Relaxed structures from a DFT study of a Ga vacancy near the interface of pseudomorphic Al0.5Ga0.5N on GaN(0001)

They can include metastable forms and reference structures, such as a clean host or a free molecule. Learned potentials proposed many of the starting structures, and made any amorphous part.

A periodic cell (Al40Ga119N160, net moment 1 μB), relaxed in HSE06:
319
Lattice="12.7344 0 0 0 11.0283 0 0 0 25.6158" pbc="T T T"
N 0.001 1.839 0.728
N 3.181 1.836 0.683
N 6.368 1.838 0.728
N 9.548 1.836 0.684
N 1.589 4.594 0.681
N 4.776 4.596 0.727
N 7.956 4.593 0.684
N 11.144 4.595 0.727
N 3.184 7.352 0.726
N 6.364 7.35 0.684
N 9.552 7.353 0.729
N 12.732 7.35 0.682
N 1.593 10.11 0.728
N 4.772 10.107 0.684
N 7.96 10.11 0.729
N 11.139 10.107 0.684
Ga 1.596 0.922 1.35
Ga 4.769 0.916 1.337
Ga 11.137 0.916 1.337
Ga 0.004 3.679 1.349
Ga 3.177 3.673 1.335
Ga 9.545 3.672 1.337
Ga 1.586 6.429 1.336
Ga 4.779 6.435 1.349
Ga 7.953 6.43 1.337
Ga 11.147 6.435 1.349
Ga 3.188 9.192 1.35
Ga 6.361 9.187 1.337
Ga 12.729 9.186 1.336
Ga 7.963 0.921 1.351
Ga 6.371 3.678 1.35
Ga 9.555 9.193 1.351
N 1.593 0.92 3.304
N 4.772 0.918 3.296
N 7.96 0.92 3.305
N 11.139 0.918 3.296
N 0.001 3.678 3.304
N 3.18 3.675 3.295
N 6.368 3.677 3.304
N 9.548 3.675 3.296
N 1.589 6.432 3.296
N 4.776 6.434 3.304
N 7.956 6.432 3.297
N 11.143 6.434 3.304
N 3.184 9.191 3.304
N 6.364 9.189 3.297
N 9.552 9.191 3.305
N 12.731 9.189 3.296
Ga 3.184 1.839 3.935
Ga 6.365 1.838 3.933
Ga 9.551 1.839 3.936
Ga 12.732 1.838 3.932
Ga 1.592 4.596 3.935
Ga 4.773 4.595 3.932
Ga 7.959 4.596 3.936
Ga 11.141 4.595 3.932
Ga 0 7.353 3.936
Ga 3.182 7.352 3.932
Ga 6.367 7.353 3.936
Ga 9.549 7.352 3.933
Ga 1.59 10.109 3.932
Ga 4.775 10.11 3.936
Ga 7.957 10.109 3.933
Ga 11.143 10.11 3.936
N 3.183 1.839 5.892
N 6.366 1.839 5.891
N 9.55 1.839 5.892
N 12.733 1.839 5.89
N 1.591 4.596 5.892
N 4.774 4.596 5.891
N 7.958 4.596 5.892
N 11.141 4.596 5.891
N -0.001 7.353 5.893
N 3.182 7.353 5.891
N 6.366 7.353 5.893
N 9.549 7.353 5.891
N 1.59 10.11 5.891
N 4.774 10.111 5.893
N 7.957 10.11 5.891
N 11.142 10.111 5.893
Ga 1.59 0.921 6.525
Ga 4.774 0.921 6.526
Ga 7.957 0.92 6.526
Ga 11.142 0.921 6.526
Ga 3.183 3.677 6.525
Ga 6.365 3.677 6.525
Ga 9.55 3.677 6.525
Ga 12.733 3.677 6.525
Ga 1.591 6.434 6.525
Ga 4.774 6.434 6.525
Ga 7.958 6.434 6.525
Ga 11.141 6.434 6.525
Ga -0.001 9.191 6.526
Ga 3.182 9.191 6.525
Ga 6.366 9.192 6.525
Ga 9.549 9.191 6.525
N 1.59 0.922 8.483
N 4.774 0.922 8.482
N 7.957 0.92 8.485
N 11.141 0.922 8.482
N 3.182 3.678 8.481
N 6.365 3.677 8.484
N 9.549 3.677 8.481
N 12.733 3.677 8.482
N 1.591 6.435 8.482
N 4.774 6.435 8.485
N 7.957 6.434 8.481
N 11.141 6.435 8.484
N 3.182 9.192 8.485
N 6.366 9.192 8.482
N 9.549 9.192 8.484
N 12.733 9.192 8.483
Ga 3.183 1.842 9.117
Ga 6.365 1.839 9.119
Ga 9.55 1.84 9.117
Ga 12.732 1.84 9.12
Ga 1.591 4.597 9.116
Ga 4.772 4.595 9.117
Ga 7.959 4.596 9.116
Ga 11.14 4.594 9.116
Ga 0 7.354 9.115
Ga 3.181 7.353 9.118
Ga 6.367 7.354 9.114
Ga 9.547 7.353 9.116
Ga 1.59 10.113 9.116
Ga 4.776 10.113 9.115
Ga 7.957 10.11 9.119
Ga 11.141 10.113 9.114
N 3.184 1.844 11.073
N 6.364 1.838 11.078
N 9.551 1.84 11.073
N 12.73 1.841 11.078
N 1.592 4.599 11.07
N 4.772 4.594 11.075
N 7.96 4.597 11.072
N 11.137 4.593 11.072
N 0.001 7.356 11.074
N 3.18 7.354 11.079
N 6.37 7.356 11.071
N 9.545 7.354 11.075
N 1.589 10.116 11.074
N 4.778 10.115 11.071
N 7.955 10.109 11.079
N 11.141 10.114 11.07
Ga 1.592 0.928 11.709
Ga 4.77 0.923 11.717
Ga 7.959 0.921 11.705
Ga 11.14 0.922 11.718
Ga 0.001 3.682 11.71
Ga 3.178 3.68 11.724
Ga 6.367 3.679 11.705
Ga 9.547 3.676 11.716
Ga 1.589 6.429 11.714
Ga 4.779 6.433 11.698
Ga 7.955 6.432 11.714
Ga 11.139 6.431 11.694
Ga 3.184 9.199 11.697
Ga 6.363 9.191 11.715
Ga 9.552 9.193 11.705
Ga 12.731 9.197 11.705
N 4.808 6.449 13.65
N 11.168 6.447 13.645
N 1.621 0.946 13.664
N 4.743 0.907 13.683
N 7.988 0.935 13.66
N 11.112 0.904 13.684
N 0.026 3.703 13.655
N 3.154 3.668 13.682
N 6.397 3.694 13.66
N 9.518 3.658 13.684
N 1.562 6.423 13.689
N 7.928 6.415 13.682
N 3.212 9.218 13.65
N 6.335 9.173 13.685
N 9.582 9.207 13.661
N 12.706 9.183 13.671
Al -0.001 7.352 14.215
Ga 3.178 7.351 14.239
Ga 6.369 1.84 14.276
Al 9.548 1.837 14.264
Ga 0.001 1.855 14.289
Al 3.18 1.851 14.275
Al 1.586 4.602 14.328
Ga 4.773 4.595 14.278
Al 7.956 4.592 14.264
Ga 11.146 4.594 14.278
Al 6.365 7.35 14.26
Ga 9.554 7.35 14.274
Ga 1.594 10.121 14.271
Al 4.774 10.115 14.261
Ga 7.962 10.11 14.278
Al 11.143 10.112 14.262
N 12.493 7.455 16.09
N 0.008 1.841 16.245
N 3.165 1.811 16.169
N 9.512 1.813 16.162
N 6.404 1.853 16.237
N 1.548 4.474 16.157
N 4.812 4.603 16.239
N 7.925 4.571 16.163
N 11.158 4.6 16.239
N 6.352 7.332 16.16
N 9.57 7.362 16.237
N 3.453 7.514 16.158
N 1.621 10.14 16.237
N 4.76 10.107 16.161
N 7.99 10.121 16.239
N 11.104 10.092 16.162
Al 1.595 0.947 16.799
Ga 4.772 0.932 16.807
Al 7.964 0.917 16.801
Ga 11.127 0.917 16.807
Al 0.024 3.692 16.8
Ga 3.139 3.7 16.8
Al 6.373 3.671 16.801
Ga 9.538 3.66 16.806
Al 4.836 6.397 16.818
Ga 7.954 6.417 16.806
Al 11.108 6.396 16.821
Ga 0 9.231 16.826
Ga 6.362 9.183 16.805
Al 9.556 9.186 16.801
Al 3.195 9.271 16.821
N 1.624 0.938 18.699
N 7.992 0.934 18.698
N 0.02 3.682 18.706
N 6.402 3.692 18.699
N 4.818 6.444 18.701
N 11.167 6.444 18.704
N 3.217 9.222 18.703
N 9.583 9.204 18.698
N 4.75 0.898 18.77
N 11.102 0.896 18.77
N 3.162 3.646 18.772
N 9.515 3.653 18.769
N 7.926 6.409 18.767
N 6.335 9.167 18.767
N 12.7 9.182 18.772
N 1.563 6.419 18.981
Ga 0.001 1.835 19.336
Al 3.182 1.83 19.333
Ga 6.378 1.841 19.338
Al 9.541 1.832 19.337
Al 1.586 4.544 19.316
Ga 4.781 4.587 19.341
Al 7.952 4.586 19.337
Ga 11.149 4.587 19.343
Al 6.368 7.347 19.34
Ga 3.228 7.376 19.33
Ga 9.549 7.354 19.341
Al 12.686 7.371 19.34
Ga 1.598 10.122 19.349
Al 4.779 10.112 19.341
Ga 7.967 10.112 19.336
Al 11.126 10.11 19.34
N 3.149 1.813 21.229
N 9.514 1.815 21.231
N 1.556 4.565 21.224
N 7.923 4.573 21.23
N 6.333 7.33 21.23
N 12.691 7.335 21.232
N 4.742 10.087 21.231
N 11.105 10.087 21.231
N 0.028 1.85 21.3
N 6.398 1.854 21.3
N 4.807 4.61 21.301
N 11.169 4.61 21.303
N 3.22 7.372 21.297
N 9.578 7.367 21.3
N 1.621 10.126 21.304
N 7.989 10.124 21.298
Al 1.596 0.923 21.87
Ga 4.766 0.913 21.868
Al 7.963 0.92 21.87
Ga 11.13 0.912 21.869
Al 0.002 3.674 21.867
Ga 3.174 3.666 21.865
Al 6.373 3.676 21.87
Ga 9.538 3.667 21.869
Ga 1.581 6.422 21.856
Al 4.784 6.432 21.87
Ga 7.948 6.423 21.87
Al 11.142 6.431 21.872
Al 3.19 9.195 21.872
Ga 6.358 9.182 21.869
Al 9.554 9.191 21.871
Ga 12.722 9.188 21.872
N 1.626 0.938 23.764
N 4.741 0.898 23.826
N 7.993 0.937 23.764
N 11.107 0.898 23.827
N 0.034 3.695 23.762
N 3.149 3.655 23.824
N 6.402 3.695 23.765
N 9.515 3.655 23.827
N 1.557 6.412 23.817
N 7.924 6.412 23.827
N 4.81 6.452 23.763
N 11.176 6.452 23.765
N 3.218 9.21 23.764
N 6.333 9.169 23.826
N 9.585 9.209 23.765
N 12.7 9.17 23.827
Ga 0.004 1.84 24.392
Al 3.179 1.835 24.401
Ga 6.372 1.84 24.393
Al 9.546 1.834 24.402
Al 1.587 4.592 24.397
Ga 4.78 4.596 24.392
Al 7.954 4.591 24.402
Ga 11.147 4.596 24.392
Al 6.363 7.349 24.402
Al 12.731 7.348 24.399
Ga 3.187 7.353 24.39
Ga 9.555 7.354 24.394
Ga 1.597 10.112 24.394
Al 4.772 10.106 24.402
Ga 7.963 10.111 24.394
Al 11.137 10.106 24.403

A periodic cell (Al40Ga119N160, charge -1, net moment 2 μB), relaxed in HSE06:
319
Lattice="12.7344 0 0 0 11.0283 0 0 0 25.6158" pbc="T T T"
N 0.002 1.839 0.724
N 3.182 1.838 0.679
N 6.369 1.839 0.725
N 9.549 1.837 0.682
N 1.589 4.595 0.676
N 4.777 4.597 0.722
N 7.957 4.594 0.681
N 11.144 4.596 0.725
N 3.185 7.353 0.72
N 6.365 7.351 0.679
N 9.553 7.354 0.726
N 12.733 7.351 0.677
N 1.594 10.111 0.723
N 4.773 10.108 0.678
N 7.961 10.11 0.726
N 11.14 10.108 0.681
Ga 1.597 0.922 1.344
Ga 4.77 0.916 1.331
Ga 7.963 0.922 1.346
Ga 11.138 0.916 1.333
Ga 0.006 3.68 1.344
Ga 3.178 3.674 1.329
Ga 6.371 3.679 1.345
Ga 9.546 3.673 1.333
Ga 1.587 6.431 1.329
Ga 4.779 6.436 1.343
Ga 7.953 6.431 1.332
Ga 11.148 6.436 1.345
Ga 3.188 9.193 1.343
Ga 6.361 9.188 1.331
Ga 9.555 9.193 1.347
Ga 12.73 9.187 1.331
N 1.593 0.92 3.3
N 4.773 0.918 3.292
N 7.96 0.92 3.302
N 11.14 0.918 3.293
N 0.001 3.678 3.3
N 3.181 3.676 3.291
N 6.368 3.678 3.301
N 9.548 3.676 3.294
N 1.589 6.433 3.291
N 4.776 6.435 3.299
N 7.956 6.433 3.293
N 11.144 6.435 3.301
N 3.185 9.192 3.299
N 6.364 9.19 3.293
N 9.552 9.192 3.302
N 12.732 9.19 3.292
Ga 3.184 1.84 3.933
Ga 6.365 1.838 3.931
Ga 9.551 1.839 3.934
Ga 12.733 1.838 3.93
Ga 1.592 4.596 3.933
Ga 4.773 4.595 3.929
Ga 7.959 4.596 3.934
Ga 11.141 4.595 3.93
Ga 0.001 7.353 3.933
Ga 3.182 7.352 3.929
Ga 6.367 7.353 3.933
Ga 9.549 7.352 3.931
Ga 1.591 10.109 3.93
Ga 4.775 10.11 3.933
Ga 7.957 10.109 3.931
Ga 11.143 10.11 3.934
N 3.183 1.839 5.888
N 6.365 1.839 5.888
N 9.55 1.839 5.89
N 12.733 1.839 5.887
N 1.591 4.596 5.888
N 4.774 4.596 5.886
N 7.958 4.596 5.889
N 11.141 4.596 5.888
N -0.001 7.353 5.889
N 3.182 7.353 5.886
N 6.366 7.353 5.889
N 9.549 7.353 5.888
N 1.59 10.11 5.887
N 4.774 10.11 5.889
N 7.957 10.11 5.888
N 11.142 10.11 5.89
Ga 1.591 0.92 6.526
Ga 4.774 0.92 6.528
Ga 7.957 0.919 6.528
Ga 11.142 0.92 6.527
Ga -0.001 3.677 6.526
Ga 3.183 3.677 6.527
Ga 6.365 3.677 6.527
Ga 9.549 3.677 6.527
Ga 1.591 6.434 6.526
Ga 4.773 6.434 6.527
Ga 7.957 6.434 6.527
Ga 11.141 6.434 6.527
Ga 0 9.191 6.528
Ga 3.182 9.191 6.527
Ga 6.365 9.191 6.528
Ga 9.549 9.191 6.527
N 1.59 0.921 8.48
N 4.773 0.92 8.48
N 7.956 0.919 8.484
N 11.141 0.921 8.48
N 3.182 3.678 8.478
N 6.364 3.677 8.482
N 9.548 3.676 8.479
N 12.733 3.677 8.481
N 1.591 6.435 8.478
N 4.773 6.434 8.481
N 7.956 6.434 8.48
N 11.141 6.435 8.483
N -0.001 9.191 8.481
N 3.182 9.191 8.481
N 6.365 9.191 8.481
N 9.548 9.191 8.483
Ga 3.183 1.841 9.122
Ga 6.363 1.839 9.125
Ga 9.55 1.839 9.121
Ga 12.733 1.839 9.124
Ga 1.592 4.598 9.122
Ga 4.771 4.597 9.125
Ga 7.957 4.596 9.121
Ga 11.14 4.594 9.12
Ga 0.002 7.353 9.123
Ga 3.18 7.353 9.126
Ga 6.364 7.353 9.123
Ga 9.547 7.352 9.122
Ga 1.591 10.112 9.123
Ga 4.774 10.111 9.123
Ga 7.955 10.109 9.125
Ga 11.142 10.111 9.12
N 3.183 1.843 11.071
N 6.362 1.838 11.079
N 9.55 1.839 11.073
N 12.73 1.838 11.076
N 1.592 4.599 11.069
N 4.77 4.596 11.075
N 7.958 4.597 11.072
N 11.136 4.592 11.071
N 0.003 7.354 11.074
N 3.179 7.353 11.074
N 6.366 7.355 11.073
N 9.544 7.352 11.076
N 1.59 10.113 11.075
N 4.775 10.112 11.073
N 7.954 10.108 11.081
N 11.141 10.113 11.071
Ga 1.593 0.925 11.717
Ga 4.767 0.919 11.727
Ga 7.957 0.92 11.713
Ga 11.141 0.92 11.725
Ga 0.002 3.681 11.715
Ga 3.177 3.68 11.732
Ga 6.362 3.68 11.714
Ga 9.546 3.676 11.722
Ga 1.596 6.431 11.739
Ga 4.769 6.437 11.724
Ga 7.951 6.433 11.723
Ga 11.141 6.432 11.701
Ga -0.001 9.194 11.714
Ga 3.183 9.189 11.723
Ga 6.359 9.188 11.727
Ga 9.551 9.191 11.712
N 11.167 6.446 13.648
N 1.62 0.947 13.666
N 4.743 0.907 13.685
N 7.987 0.934 13.663
N 11.11 0.901 13.686
N 0.021 3.698 13.652
N 3.155 3.666 13.68
N 6.397 3.694 13.662
N 9.516 3.656 13.685
N 1.563 6.418 13.692
N 7.927 6.415 13.684
N 4.803 6.45 13.659
N 3.21 9.215 13.658
N 6.334 9.172 13.69
N 9.581 9.205 13.664
N 12.706 9.181 13.673
Al 0.01 7.347 14.224
Ga 6.365 1.842 14.286
Al 9.547 1.834 14.269
Ga 0.003 1.853 14.296
Al 3.18 1.853 14.284
Al 1.583 4.603 14.337
Ga 4.769 4.605 14.291
Al 7.954 4.593 14.27
Ga 11.148 4.593 14.283
Al 6.354 7.347 14.279
Ga 9.553 7.347 14.282
Ga 1.603 10.117 14.284
Al 4.766 10.11 14.281
Ga 7.958 10.107 14.287
Al 11.145 10.107 14.269
Ga 3.175 7.352 14.377
N 1.532 4.43 16.148
N 12.488 7.454 16.093
N 3.17 1.815 16.174
N 9.512 1.811 16.165
N 6.408 1.865 16.243
N 4.811 4.615 16.244
N 7.929 4.571 16.167
N 11.156 4.594 16.243
N 6.37 7.327 16.171
N 9.576 7.359 16.242
N 3.355 7.469 16.237
N 1.63 10.143 16.242
N 4.769 10.132 16.172
N 7.993 10.122 16.244
N 11.106 10.085 16.166
N 0.002 1.824 16.25
Al 1.605 0.94 16.797
Ga 4.773 0.931 16.808
Al 7.961 0.918 16.802
Ga 11.126 0.906 16.807
Al 0.022 3.675 16.798
Ga 3.136 3.715 16.791
Al 6.365 3.686 16.802
Ga 9.535 3.658 16.806
Ga 7.948 6.42 16.808
Al 11.113 6.391 16.823
Al 4.759 6.457 16.792
Ga 0.021 9.226 16.82
Al 3.212 9.187 16.793
Ga 6.349 9.178 16.798
Al 9.558 9.183 16.802
N 1.626 0.942 18.703
N 7.993 0.936 18.702
N 0.018 3.679 18.709
N 6.405 3.696 18.703
N 4.828 6.448 18.705
N 11.17 6.443 18.708
N 3.226 9.234 18.706
N 9.586 9.204 18.702
N 4.754 0.907 18.777
N 11.102 0.895 18.774
N 3.163 3.651 18.773
N 9.516 3.653 18.773
N 7.933 6.409 18.775
N 6.339 9.17 18.77
N 12.703 9.183 18.773
N 1.559 6.42 18.991
Ga 0.004 1.833 19.331
Al 3.185 1.836 19.327
Ga 6.378 1.847 19.334
Al 9.542 1.832 19.336
Al 1.587 4.547 19.305
Ga 4.782 4.601 19.326
Al 7.953 4.589 19.335
Ga 11.151 4.587 19.34
Al 6.367 7.347 19.33
Ga 3.226 7.379 19.284
Ga 9.552 7.354 19.338
Al 12.691 7.374 19.336
Ga 1.611 10.12 19.334
Al 4.779 10.114 19.331
Ga 7.966 10.111 19.33
Al 11.132 10.109 19.336
N 3.15 1.815 21.229
N 9.515 1.817 21.233
N 1.555 4.566 21.222
N 7.925 4.574 21.233
N 6.338 7.333 21.23
N 12.69 7.337 21.234
N 4.746 10.091 21.231
N 11.107 10.088 21.232
N 0.028 1.851 21.302
N 6.401 1.857 21.302
N 4.809 4.612 21.299
N 11.17 4.611 21.305
N 3.221 7.374 21.286
N 9.581 7.369 21.303
N 1.623 10.128 21.302
N 7.992 10.127 21.299
Ga 1.589 6.427 21.84
Al 1.598 0.923 21.863
Ga 4.767 0.914 21.859
Al 7.964 0.921 21.865
Ga 11.132 0.913 21.863
Al 0.005 3.676 21.86
Ga 3.176 3.67 21.853
Al 6.372 3.68 21.863
Ga 9.539 3.668 21.865
Al 4.781 6.437 21.854
Ga 7.948 6.426 21.863
Al 11.144 6.433 21.868
Al 3.192 9.192 21.855
Ga 6.359 9.184 21.86
Al 9.556 9.193 21.866
Ga 12.726 9.19 21.864
N 1.628 0.94 23.762
N 4.742 0.9 23.824
N 7.995 0.939 23.763
N 11.108 0.899 23.826
N 0.035 3.696 23.76
N 3.15 3.657 23.82
N 6.403 3.697 23.763
N 9.517 3.655 23.827
N 1.558 6.413 23.812
N 7.926 6.413 23.826
N 4.811 6.454 23.756
N 11.177 6.453 23.764
N 3.22 9.211 23.757
N 6.335 9.171 23.824
N 9.586 9.21 23.763
N 12.701 9.171 23.825
Ga 0.006 1.841 24.385
Al 3.181 1.837 24.393
Ga 6.372 1.841 24.386
Al 9.547 1.835 24.397
Al 1.589 4.594 24.389
Ga 4.78 4.599 24.382
Al 7.955 4.593 24.397
Ga 11.149 4.597 24.386
Al -0.001 7.349 24.391
Ga 3.188 7.355 24.378
Al 6.363 7.35 24.393
Ga 9.556 7.355 24.388
Ga 1.599 10.113 24.384
Al 4.772 10.107 24.392
Ga 7.964 10.112 24.387
Al 11.139 10.107 24.397

A periodic cell (Al40Ga119N160, charge -2, net moment 1 μB), relaxed in HSE06:
319
Lattice="12.7344 0 0 0 11.0283 0 0 0 25.6158" pbc="T T T"
N 0 1.839 0.725
N 3.18 1.837 0.679
N 6.368 1.841 0.724
N 9.546 1.838 0.682
N 1.588 4.596 0.667
N 4.777 4.597 0.722
N 7.955 4.595 0.681
N 11.141 4.596 0.727
N 3.183 7.354 0.71
N 6.364 7.353 0.68
N 9.55 7.356 0.728
N 12.731 7.352 0.668
N 1.593 10.113 0.724
N 4.773 10.11 0.678
N 7.959 10.112 0.725
N 11.137 10.11 0.683
Ga 1.596 0.922 1.338
Ga 4.769 0.917 1.324
Ga 7.961 0.923 1.341
Ga 11.136 0.918 1.327
Ga 0.006 3.682 1.333
Ga 3.175 3.677 1.317
Ga 6.369 3.681 1.339
Ga 9.544 3.675 1.328
Ga 1.586 6.432 1.313
Ga 4.775 6.439 1.331
Ga 7.951 6.432 1.327
Ga 11.149 6.438 1.334
Ga 3.187 9.191 1.331
Ga 6.36 9.189 1.325
Ga 9.553 9.195 1.342
Ga 12.729 9.186 1.319
N 1.593 0.921 3.297
N 4.773 0.919 3.289
N 7.959 0.921 3.299
N 11.139 0.919 3.291
N 0.001 3.679 3.295
N 3.18 3.677 3.285
N 6.368 3.678 3.298
N 9.547 3.676 3.292
N 1.589 6.434 3.282
N 4.776 6.436 3.293
N 7.955 6.433 3.291
N 11.143 6.436 3.296
N 3.185 9.192 3.293
N 6.364 9.191 3.29
N 9.551 9.193 3.3
N 12.731 9.19 3.286
Ga 3.184 1.841 3.925
Ga 6.365 1.839 3.925
Ga 9.55 1.84 3.929
Ga 12.733 1.84 3.923
Ga 1.592 4.598 3.923
Ga 4.772 4.597 3.921
Ga 7.958 4.597 3.928
Ga 11.142 4.596 3.922
Ga 0.001 7.354 3.924
Ga 3.181 7.353 3.92
Ga 6.366 7.354 3.927
Ga 9.549 7.352 3.924
Ga 1.59 10.109 3.921
Ga 4.774 10.111 3.926
Ga 7.956 10.11 3.926
Ga 11.144 10.11 3.928
N 3.184 1.84 5.882
N 6.367 1.839 5.884
N 9.55 1.839 5.886
N 12.733 1.839 5.881
N 1.592 4.597 5.88
N 4.775 4.596 5.88
N 7.958 4.597 5.885
N 11.141 4.596 5.882
N 0 7.354 5.882
N 3.183 7.354 5.879
N 6.367 7.354 5.884
N 9.55 7.353 5.883
N 1.591 10.11 5.88
N 4.775 10.111 5.883
N 7.958 10.111 5.885
N 11.142 10.111 5.885
Ga 1.591 0.92 6.519
Ga 4.775 0.92 6.522
Ga 7.957 0.92 6.525
Ga 11.143 0.921 6.522
Ga 0 3.677 6.52
Ga 3.183 3.678 6.52
Ga 6.365 3.677 6.521
Ga 9.55 3.677 6.522
Ga 1.592 6.435 6.519
Ga 4.774 6.435 6.52
Ga 7.958 6.435 6.522
Ga 11.142 6.435 6.521
Ga 0 9.191 6.521
Ga 3.183 9.191 6.52
Ga 6.366 9.192 6.523
Ga 9.55 9.191 6.523
N 1.591 0.921 8.472
N 4.776 0.921 8.473
N 7.958 0.919 8.48
N 11.142 0.92 8.474
N -0.001 3.677 8.473
N 3.184 3.678 8.47
N 6.367 3.676 8.475
N 9.549 3.676 8.474
N 1.592 6.435 8.47
N 4.775 6.435 8.473
N 7.959 6.434 8.474
N 11.142 6.435 8.475
N 0 9.192 8.474
N 3.184 9.192 8.474
N 6.367 9.192 8.475
N 9.549 9.192 8.478
Ga 0 1.838 9.119
Ga 3.184 1.841 9.117
Ga 6.364 1.839 9.123
Ga 9.552 1.839 9.12
Ga 1.594 4.598 9.116
Ga 4.774 4.596 9.118
Ga 7.959 4.596 9.119
Ga 11.141 4.595 9.115
Ga 0.004 7.353 9.118
Ga 3.182 7.353 9.12
Ga 6.367 7.354 9.119
Ga 9.549 7.353 9.12
Ga 1.592 10.112 9.119
Ga 4.776 10.111 9.119
Ga 7.957 10.109 9.124
Ga 11.143 10.111 9.118
N 3.186 1.84 11.062
N 6.365 1.838 11.074
N 9.553 1.839 11.07
N 12.732 1.836 11.068
N 1.595 4.598 11.059
N 4.776 4.595 11.063
N 7.961 4.597 11.067
N 11.136 4.593 11.062
N 0.005 7.354 11.066
N 3.183 7.353 11.065
N 6.371 7.356 11.065
N 9.547 7.352 11.071
N 1.591 10.114 11.066
N 4.78 10.113 11.065
N 7.957 10.107 11.077
N 11.143 10.113 11.066
Ga 1.596 0.925 11.718
Ga 4.769 0.919 11.728
Ga 7.959 0.921 11.715
Ga 11.144 0.92 11.727
Ga 0.003 3.68 11.708
Ga 3.183 3.678 11.724
Ga 6.365 3.68 11.715
Ga 9.549 3.676 11.724
Ga 1.6 6.43 11.734
Ga 4.774 6.435 11.717
Ga 7.954 6.433 11.725
Ga 11.144 6.432 11.701
Ga 0.002 9.194 11.714
Ga 3.185 9.191 11.718
Ga 6.361 9.188 11.728
Ga 9.554 9.191 11.715
N 0.018 3.695 13.635
N 4.813 6.446 13.643
N 11.172 6.446 13.642
N 3.212 9.222 13.645
N 1.623 0.949 13.662
N 4.747 0.907 13.681
N 7.99 0.933 13.662
N 11.113 0.899 13.684
N 3.165 3.662 13.662
N 6.402 3.694 13.658
N 9.52 3.656 13.683
N 1.568 6.415 13.68
N 7.933 6.415 13.682
N 6.337 9.172 13.686
N 9.585 9.204 13.663
N 12.71 9.18 13.667
Al 0.018 7.344 14.224
Ga 6.367 1.843 14.29
Al 9.552 1.834 14.273
Ga 0.008 1.857 14.304
Al 3.182 1.856 14.29
Al 1.589 4.592 14.322
Ga 4.771 4.605 14.293
Al 7.957 4.593 14.274
Ga 11.155 4.594 14.288
Al 6.356 7.345 14.283
Ga 9.56 7.346 14.29
Ga 1.606 10.116 14.289
Al 4.766 10.109 14.285
Ga 7.961 10.106 14.292
Al 11.15 10.105 14.276
Ga 3.185 7.354 14.366
N 1.535 4.39 16.107
N 12.483 7.461 16.086
N 3.175 1.811 16.175
N 9.515 1.812 16.166
N 6.412 1.867 16.243
N 4.813 4.616 16.239
N 7.933 4.571 16.168
N 11.162 4.597 16.242
N 6.38 7.326 16.17
N 9.583 7.358 16.245
N 3.387 7.485 16.203
N 1.632 10.141 16.24
N 4.775 10.137 16.172
N 7.997 10.123 16.245
N 11.109 10.083 16.168
N 0.001 1.82 16.252
Al 1.608 0.94 16.802
Ga 4.774 0.932 16.815
Al 7.963 0.92 16.807
Ga 11.129 0.903 16.816
Al 0.036 3.68 16.805
Ga 3.127 3.723 16.8
Al 6.364 3.69 16.806
Ga 9.541 3.661 16.812
Ga 7.953 6.422 16.816
Al 11.126 6.394 16.841
Al 4.757 6.461 16.795
Ga 0.026 9.219 16.84
Al 3.215 9.18 16.798
Ga 6.348 9.176 16.802
Al 9.563 9.182 16.809
N 1.626 0.944 18.706
N 7.993 0.938 18.705
N 0.022 3.685 18.712
N 6.404 3.699 18.705
N 11.168 6.448 18.72
N 4.821 6.454 18.703
N 3.225 9.231 18.705
N 9.585 9.206 18.706
N 4.752 0.909 18.782
N 11.102 0.896 18.779
N 3.155 3.66 18.776
N 9.516 3.655 18.776
N 7.931 6.413 18.779
N 6.339 9.173 18.772
N 12.701 9.183 18.784
N 1.542 6.424 19.007
Ga 0.009 1.846 19.332
Al 3.179 1.849 19.327
Ga 6.373 1.85 19.334
Al 9.544 1.834 19.337
Al 1.583 4.632 19.309
Ga 4.769 4.611 19.323
Al 7.952 4.592 19.337
Ga 11.161 4.594 19.342
Al 0.02 7.338 19.345
Ga 3.148 7.339 19.265
Al 6.353 7.346 19.331
Ga 9.56 7.353 19.344
Ga 1.612 10.114 19.334
Al 4.768 10.108 19.331
Ga 7.965 10.111 19.331
Al 11.138 10.105 19.341
N 3.151 1.812 21.232
N 9.511 1.82 21.236
N 1.553 4.535 21.249
N 7.923 4.576 21.236
N 6.337 7.334 21.233
N 4.747 10.096 21.234
N 11.098 10.095 21.238
N 0.023 1.847 21.307
N 6.4 1.859 21.305
N 4.807 4.614 21.303
N 11.168 4.613 21.312
N 3.239 7.388 21.308
N 9.57 7.371 21.311
N 12.655 7.358 21.265
N 1.621 10.129 21.307
N 7.989 10.129 21.303
Ga 1.583 6.43 21.75
Al 1.597 0.922 21.859
Ga 4.764 0.915 21.855
Al 7.961 0.923 21.863
Ga 11.13 0.914 21.861
Al 0.006 3.674 21.863
Ga 3.169 3.67 21.852
Al 6.367 3.683 21.86
Ga 9.539 3.673 21.862
Al 4.772 6.443 21.852
Ga 7.943 6.429 21.861
Al 11.139 6.44 21.872
Al 3.192 9.187 21.854
Ga 6.354 9.184 21.856
Al 9.553 9.194 21.865
Ga 12.72 9.19 21.865
N 1.626 0.943 23.764
N 4.742 0.901 23.826
N 7.992 0.939 23.765
N 11.104 0.9 23.829
N 0.026 3.693 23.768
N 3.153 3.655 23.827
N 6.402 3.697 23.764
N 9.512 3.656 23.829
N 1.554 6.415 23.79
N 7.922 6.414 23.829
N 4.814 6.453 23.762
N 11.167 6.451 23.774
N 3.218 9.219 23.763
N 6.333 9.172 23.826
N 9.583 9.212 23.767
N 12.697 9.18 23.834
Ga 0.004 1.842 24.381
Al 3.18 1.84 24.389
Ga 6.37 1.843 24.38
Al 9.545 1.837 24.393
Al 1.587 4.604 24.366
Ga 4.778 4.601 24.375
Al 7.953 4.594 24.392
Ga 11.145 4.597 24.383
Al 0.003 7.347 24.368
Ga 3.176 7.351 24.351
Al 6.359 7.35 24.39
Ga 9.552 7.355 24.385
Ga 1.597 10.115 24.378
Al 4.769 10.108 24.388
Ga 7.961 10.112 24.382
Al 11.138 10.109 24.394
